zinc-blende InP [F-43m], vacancy-assisted diffusion of substitutional Sn on In sites, path: the lowest for long-range travel, charge -2
functional: hybrid DFT (HSE06)
migration energy barrier: 2.06 eV

bixbyite In2O3 [Ia-3], B migration by the interstitial mechanism, path: the lowest for long-range travel, charge +3
functional: DFT (PBEsol)
remark: not checked against measurements
migration energy barrier: 1.70 eV

Rh [Fm-3m], Hᵢ migration, path: the lowest for long-range travel
functional: DFT (PBEsol)
migration energy barrier: 0.48 eV

W₂C [P-31m], vacancy-assisted Cu migration, W-site substitutional–vacancy pair, vacancy also on the W site
functional: RPBE on r2SCAN geometries
remark: not checked against measurements; activation energies built on it missed their lab check
energy barrier for migration parallel to [001]: 2.76 eV
upper bound on the 3D migration barrier: 3.00 eV
maximum saddle-point energy of the dopant-moving jumps, with the lowest dopant–vacancy pair as zero: 2.48 eV

3C-GaP, Alᵢ migration, path: the lowest for long-range travel, charge +1
functional: DFT (PBEsol)
remark: not checked against measurements
migration energy barrier: 1.26 eV

surface vacancy in fcc Al(210), bulk-truncated surface
functional: RPBE
remark: the same calculation in r2SCAN missed its lab check on pure metals' adatoms; this ideal face wouldn't be stable in equilibrium
Em∥, migration barrier in the [001] direction: 0.57 eV
Em (⊥ [001]): 0.60 eV

ReAl₆ [Cmcm], V(Re)
functional: DFT (r2SCAN)
remark: this method missed its lab check on diffusion in compounds; a lower path may exist; may not be converged with the cell's size
energy barrier for migration in the a direction, Em: 4.18 eV
Qa (E_f + Em), stoichiometric crystal at 300 °C: 5.38 eV
b-axis migration barrier: 4.18 eV
activation energy Q for diffusion ∥ b, defect formation energy plus migration barrier, stoichiometric compound at 300 °C: 5.38 eV
migration energy along the c axis: 4.27 eV
activation enthalpy for diffusion parallel to c, ΔHf + ΔHm, at stoichiometry and 300 °C: 5.47 eV

Al vacancy on Al-terminated L10 TiAl(111), most stable bulk-truncated termination
functional: DFT (PBEsol)
remark: the same calculation in r2SCAN missed its lab check on pure metals' adatoms; a lower form of the defect may exist; this ideal face wouldn't be stable in equilibrium
Em∥, migration barrier in the [1-10] direction: 0.81 eV
Em (⊥ [1-10]): 0.81 eV

AlRu [Pm-3m], vacancy-assisted Cu migration, Ru-site substitutional–vacancy pair, vacancy also on the Ru site
functional: PBEsol on r2SCAN geometries
remark: not checked against measurements; an upper bound; activation energies built on it missed their lab check
activation energy for migration in three dimensions: 2.51 eV
maximum saddle-point energy of the dopant-moving jumps, with the lowest dopant–vacancy pair as zero: 1.94 eV

Mo₃Si [Pm-3n], Siᵢ
functional: DFT (PBEsol)
remark: the same calculation in r2SCAN missed its lab check on diffusion in compounds; its lowest form is Si on Mo's site plus Mo interstitial; a lower path may exist; the path's top is no true saddle, so the barrier is a little low
migration energy barrier: 0.53 eV
diffusion activation energy Q, E_f + Em, stoichiometric composition at 300 °C: 6.91 eV
transition-state energy referenced to the unreconstructed defect: 0.01 eV

V_Ni on the Ni/Si-terminated (010) surface of MnP-type NiSi, bulk-truncated surface
functional: RPBE
remark: the same calculation in r2SCAN missed its lab check on pure metals' adatoms; its lowest form is Si vacancy plus Ni vacancy plus Si on Ni's site plus Ni adatom; a lower path may exist; a lower form of the defect may exist; this ideal face wouldn't be stable in equilibrium
Em∥, migration barrier in the [100] direction: 0.53 eV
diffusion activation energy Q = E_f + Em along [100], stoichiometric crystal at 300 °C: 0.72 eV
barrier height for diffusion in the [100] direction (lowest metastable state on the path taken as zero): 0.37 eV

TaC [Fm-3m], Znᵢ migration
functional: optB86b-vdW on r2SCAN geometries
remark: not checked against measurements
activation energy for migration in three dimensions: 2.19 eV
dissolution energy of Zn at the rate-limiting saddle point (reference: bulk zinc): 10.33 eV

InGaZnO4 [P2/m], S migration by the interstitial mechanism, with its cations ordered, path: the lowest for long-range travel along one line, charge 0
functional: DFT (r2SCAN)
remark: not checked against measurements
migration energy barrier: 0.51 eV

bcc Ta, vacancy-assisted diffusion of substitutional Al on Ta sites, path: the lowest for long-range travel
functional: DFT (r2SCAN)
migration energy barrier: 0.90 eV

monoclinic HfO₂ [P2₁/c], Snᵢ migration, path: the lowest for long-range travel within one plane, charge +4
functional: DFT (r2SCAN)
remark: not checked against measurements
migration energy barrier: 2.44 eV

zinc-blende ZnSe [F-43m], Hᵢ migration, path: the lowest for long-range travel, charge +1
functional: DFT (PBEsol)
remark: not checked against measurements
migration energy barrier: 0.39 eV
activation volume for migration (positive when the barrier increases with pressure): -6.1 Å³
rate of change of the diffusion barrier with equibiaxial tensile strain in the (001) plane, lowest value over orientations: 3 meV/%
maximum ∂Em/∂ε_biax over orientations, (001) plane, tensile strain positive: 53 meV/%
min. dE_m/dε over orientations (uniaxial stress ∥ [110], tensile ε > 0): 2 meV/%
maximum strain derivative of the migration barrier over orientations, uniaxial stress along [110] (tensile strain positive): 51 meV/%